First-principles data

compound  symmetry  theory  remark  bulk modulus divided by modulus of rigidity  longitudinal wave speed c_L [km s⁻¹]  sound velocity v_T (shear mode) [km s⁻¹]  v_m [km s⁻¹]  θ_Debye [K]  amorphous limit of the lattice thermal conductivity [W/m·K]
Nb1 Rh1 Sb1  F4̄3m  r2SCAN meta-GGA  metallic, and in good metals electrons carry most of the heat  3.57  5.04  2.28  2.57  283  0.73
Ag2 In2 S6 Sn1  C2/m  r2SCAN meta-GGA  -  2.01  3.54  1.94  2.16  230  0.53
B4 Mn3 Mo1 V2  Amm2  r2SCAN meta-GGA  metallic, and in good metals electrons carry most of the heat  1.21  8.34  5.23  5.76  804  2.3
ScZrRuGa  P4mm  r2SCAN meta-GGA  metallic, and in good metals electrons carry most of the heat  2.02  5.45  2.97  3.32  378  0.93
Ba2MnPd3As4  P-4m2  r2SCAN meta-GGA  metallic, and in good metals electrons carry most of the heat  2.11  4.14  2.24  2.49  268  0.62
W3NiRh4  I4/mmm  r2SCAN meta-GGA  metallic, and in good metals electrons carry most of the heat  2.16  5.69  3.05  3.40  420  1.1
Mn1 Ru1 Si2 Y1  I4̄m2  r2SCAN meta-GGA  metallic, and in good metals electrons carry most of the heat  1.63  6.53  3.79  4.21  494  1.2
Be1 F2 H6 N2  P2₁/c  r2SCAN+rVV10  -  2.55  4.90  2.49  2.79  426  1.4
B3 K2 O8 Sb1  P2₁/c  r2SCAN meta-GGA  -  1.52  5.62  3.33  3.68  473  1.3
Ga4 La3 Ni2  C2/m  r2SCAN meta-GGA  metallic, and in good metals electrons carry most of the heat  2.10  4.06  2.19  2.44  261  0.61
C₁₄H₂₆CoO₆  P1̄  r2SCAN+rVV10  -  2.02  3.77  2.06  2.30  340  1.1
C₁₀H₁₆CoO₁₀  P1̄  r2SCAN+U+rVV10  -  2.26  4.53  2.39  2.67  391  1.3
Cs3CoCl7  P21/c  r2SCAN+U+rVV10  -  2.22  2.96  1.57  1.75  168  0.35
BrCl (bromine monochloride)  Cmcm  r2SCAN+rVV10  -  1.75  2.60  1.48  1.65  161  0.33
Ge2 Mg1 Sc1  P4/mmm  r2SCAN meta-GGA  metallic, and in good metals electrons carry most of the heat  3.14  4.76  2.25  2.53  285  0.74
In1 Na2 Se4 Tl1  I4̄  r2SCAN+rVV10  -  4.03  2.55  1.10  1.24  119  0.27
La2CoIr3Si4  P-4m2  r2SCAN meta-GGA  metallic, and in good metals electrons carry most of the heat  1.55  5.18  3.05  3.38  389  0.94
ScTiIrCu  F-43m  r2SCAN meta-GGA  metallic, and in good metals electrons carry most of the heat  3.91  4.79  2.09  2.36  281  0.80
C4 Er2 Fe1  Ibam  r2SCAN meta-GGA  metallic, and in good metals electrons carry most of the heat  2.19  5.56  2.96  3.31  425  1.2
B1 Fe1 Mn1  Cmcm  r2SCAN meta-GGA  metallic, and in good metals electrons carry most of the heat  1.54  7.25  4.28  4.74  667  2.0
Y5Mo2O12  C2/m  r2SCAN+U  -  2.19  7.08  3.77  4.21  531  1.5
Cl4 O1 U1  I4/m  r2SCAN+rVV10  -  1.66  3.06  1.77  1.96  197  0.42
TiCu2  Cmcm  r2SCAN meta-GGA  metallic, and in good metals electrons carry most of the heat  2.78  5.50  2.71  3.04  384  1.1
Al1 Ir2 La1 Ti1  I4̄m2  r2SCAN meta-GGA  metallic, and in good metals electrons carry most of the heat  6.73  4.06  1.43  1.63  180  0.53
V4RuRh4  I4/mmm  r2SCAN meta-GGA  metallic, and in good metals electrons carry most of the heat  4.03  5.61  2.42  2.74  341  1.0
Bi1 Sb1 Te3  R3m  r2SCAN+rVV10  -  1.57  2.82  1.66  1.84  169  0.33
NbZnAl  Imma  r2SCAN meta-GGA  metallic, and in good metals electrons carry most of the heat  1.31  6.83  4.20  4.64  558  1.4
Ba2 Cu6 O13 Sr2 Y2  Fmm2  r2SCAN meta-GGA  -  2.19  5.55  2.95  3.30  411  1.1
pyrochlore Sm₂Tc₂O₇  -  r2SCAN meta-GGA  -  2.06  6.75  3.67  4.09  523  1.4
C2 Cu1 In1 Nb4  P6̄m2  r2SCAN meta-GGA  metallic, and in good metals electrons carry most of the heat  1.87  6.24  3.49  3.88  470  1.2
B1 C4 Li1 O8  Pnma  r2SCAN meta-GGA  -  1.39  4.28  2.59  2.87  380  1.0
Zr2Mn3Fe  Ama2  r2SCAN meta-GGA  metallic, and in good metals electrons carry most of the heat  1.28  5.01  3.10  3.42  404  0.98